## manganese nickel gallium germanide (Mn4Ni8Ga3Ge) in R-3m, rhombohedral
r2SCAN results
calculated band gap E_g: 0.0 eV